{"formula": "4H-SiC", "sg": "P63mc", "case": "Si on C's site next to vanadium (V, which isn't a vacancy) on Si's site, 4H polytype, charge 0, spin 1/2, on the quasi-cubic site of C and the quasi-cubic site of Si, about C1 symmetry, nucleus: C with 3 Si at 1.85 to 1.86 Å and 1 V at 1.97 Å, 1.97 Å from the atom with the most spin", "xc": "HSE06", "A_iso(¹³C) [MHz]": -14.5, "dipolar ¹³C hyperfine coupling constant T (A∥ = a_iso + 2T) [MHz]": 2.48, "site spin magnetisation (Voronoi-cell integration) [electrons]": 0.003, "site-projected net spin of s character (PAW sphere) [electrons]": -0.002, "site-projected net spin of p character (PAW sphere) [electrons]": -0.007}